First-principles data

PBE0 run on monoclinic ZrO2, (Cl_O + Ga_Zr) complex (remark: the host may rearrange around Cl_O–Ga_Zr(+4)) finished: ε(4+/0) − Ev = 1.13 eV
HSE06 run on sapphire (Al2O3), (C_Al + O_i) complex (remark: some electrons of C_Al–O_i(-5) may be the host's own; C_Al–O_i(-5) may not be converged) finished: ε(3-/5-) − Ev = 7.39 eV, Ec − ε(3-/5-) = 0.71 eV